Calculations on rhombohedral Zr₃NO (R-3) with SOGGA yield an average DOS within approximately ±0.2 eV of the Fermi level of 0.493 states/eV per atom.

Calculations on Co replacing Mn in tetragonal Cs₂MnF₅ (P4/mmm) (1 out of 4) with r2SCAN (remark: not the ground state; doubtful: the moment doesn't fit the electron count, so bands are partly filled on this k-mesh) yield a total magnetization of the cell of 14.76 μ_B and a maximum spin magnetic moment on a single atom of 3.329 μ_B.

With r2SCAN, we obtain for a neutral O vacancy in cubic Ba₂YHfO₆ (Fm-3m) (supercell size: 40 atoms) an average DOS within approximately ±0.4 eV of the Fermi level of 0.618 states/eV per atom.

Calculations on the (10-10) surface of Zr2PdAl3 (P63/mmc) (9.2 Å film) with PBEsol yield a specific surface energy of 1.82 J/m^2.

With MACE-MPA-0 (machine-learned potential), we obtain for triclinic Li₂SnPb₃Cl₁₀ (P1) (remark: doubtful: it relaxed to a cell whose proportions differ from the given one's by over 8%) a polycrystalline shear wave velocity of 1.163 km s⁻¹ and a θD from the mean sound velocity of 124.2 K.

Calculations on a neutral Sn vacancy (site 3 of 3) in tetragonal Sr₂Ag₃AlSn₄ (P-4m2) (relative to the pure elements, supercell of 30 atoms) with PET-OMat-S (machine-learned potential) yield a defect formation energy of 1.24 eV.

Calculations on orthorhombic MnFe₃Co₂(010) (Cmmm) (6.0 Å thick film) with r2SCAN (remark: doubtful) yield a work function of 4.81 eV.

Calculations on Ba substituting for Rb in RbCuC2 (P42/mmc) (1 in 8) with PBEsol yield a calculated widest band gap in the vicinity of the Fermi level of 1.575 eV and a calculated highest occupied to lowest unoccupied eigenvalue gap of 0.000 eV.

With optB86b-vdW, we obtain for tetragonal NaAlSe₂(100) (I4/mcm) (15.1 Å thick film) an E_vac − E_VBM of 6.21 eV.

With PBEsol, we obtain for the (11-20) surface of hexagonal FeCN₂ (iron carbodiimide) (P6₃/mmc) (4.6 Å thick film) (remark: not the ground state) a specific surface energy of 0.50 J/m^2.

With N12, we obtain for Co replacing Ru in cubic LaYRu₄ (F-43m) (1 out of 16) (remark: doubtful: it includes the strain energy of another functional's geometry) an energy of substitution of -0.06 eV.

Calculations on Mg replacing In in tetragonal Ca₅In (P4/mmm) (1 out of 4) with HSE06 yield an average DOS within approximately ±0.4 eV of the Fermi level of 0.733 states/eV per atom.

Calculations on a neutral Sc vacancy (site 2 of 2) in ScAuOSe (P21) (32-atom cell) with r²SCAN+D3(BJ)-ATM (remark: doubtful) yield a total magnetization of the cell of 0.333 μ_B and a maximum spin magnetic moment on a single atom of 0.078 μ_B.

Calculations on tetragonal Ta₃Mn(110) (P4/mmm) (8.8 Å thick film) with BEEF-vdW (remark: doubtful: it includes the strain energy of another functional's geometry) yield a specific surface energy of 2.78 J/m^2.

With PBEsol, we obtain for orthorhombic Pt₃Cu₂In(010) (Cmmm) (6.0 Å thick film) an average DOS within approximately ±0.2 eV of the Fermi level of 0.457 states/eV per atom.

With WC, we obtain for the (100) surface of PbSn2Te3 (Immm) (6.7 Å film) (remark: doubtful: it includes the strain energy of another functional's geometry) a specific surface energy of 0.53 J/m^2.

Calculations on tetragonal CaCu₄Zn₂(101) (I4/mmm) (7.8 Å thick film) with r2SCAN yield a work function of 4.40 eV.

With SevenNet-0 (machine-learned potential), we obtain for Ga replacing Si (next to 6 Ti) in trigonal WTi₅C₄Si₂ (P3m1) (1 out of 8) an energy of substitution of -0.10 eV.

With LDA, we obtain for a neutral S antisite on the Se site in tetragonal Zn₃S₂Se (I-4m2) (relative to the pure elements, supercell of 30 atoms) (remark: doubtful: it includes the strain energy of another functional's geometry) a defect formation energy of -0.36 eV.

With r2SCAN, we obtain for a neutral In vacancy (9-fold site) in La3NiIn5 (P31m) (27-atom cell) an average DOS within approximately ±0.4 eV of the Fermi level of 0.515 states/eV per atom.

With r²SCAN+SOC, we obtain for a neutral Sc self-interstitial in orthorhombic Sc₅Pd₂As (Fmmm) (relative to the pure elements, supercell of 32 atoms) (remark: doubtful: it includes the strain energy of another functional's geometry) a defect formation energy of 3.07 eV.

With PBEsol, we obtain for tetragonal TiGaAl(001) (I4₁/amd) (6.0 Å thick film) a work function of 4.33 eV.

Calculations on a neutral N interstitial defect in hexagonal Ti₅Si₃O (P6₃/mcm) (relative to the pure elements, supercell of 36 atoms) with HSE06 (remark: doubtful: it includes the strain energy of another functional's geometry) yield a defect formation energy of 0.06 eV.

With HSE12, we obtain for a sheet of PtSSe (C2/m) (1 layer) an electron affinity (EA) of 4.19 eV.

With PBEsol, we obtain for hexagonal Yb₂Ni₁₂As₇ (P-6) an average DOS within approximately ±0.4 eV of the Fermi level of 1.275 states/eV per atom.

Calculations on a two-dimensional (2D) nanosheet of hexagonal NbS₂ (niobium disulfide) (P-6m2) (4-layer slab) with LDA yield a work function of 6.33 eV.

With r2SCAN, we obtain for cubic Hf₃NbRh₁₂ (Im-3m) a mass density of 13.03 g/cm^3, an average nearest-neighbour interatomic distance of 2.743 Å, an a of 7.803 Å, an average distance from Nb to its 12 nearest neighbors of 2.740 Å and an average distance from Hf to its 12 nearest neighbors of 2.765 Å.

Calculations on In replacing Mo (site 2 of 2) in hexagonal TaMo₃Se₆Te₂ (P-6m2) (16.7% In-doped) with rVV10 yield an average DOS within approximately ±0.4 eV of the Fermi level of 0.368 states/eV per atom.

Calculations on a neutral Ne interstitial defect in tetragonal Mg₆In₂N (P4/mmm) (supercell size: 36 atoms) with HSE06 yield an average DOS within approximately ±0.4 eV of the Fermi level of 0.262 states/eV per atom.

Calculations on tetragonal Cr₂As(100) (P4/nmm) (5.2 Å thick film) with LDA (remark: doubtful) yield an average DOS within approximately ±0.2 eV of the Fermi level of 1.154 states/eV per atom, a DOS spin polarization near EF of 6.81 % and a maximum spin magnetic moment on a single atom of 2.667 μ_B.

With r2SCAN, we obtain for Cu replacing Mn in cubic V₆MnIn (Pm-3) (1 out of 4) an energy of substitution of 0.11 eV.

Calculations on rhombohedral Zr₂WVC₄ (R3m) with PET-OMAD-S (machine-learned potential) yield a heat of formation of -0.57 eV per atom.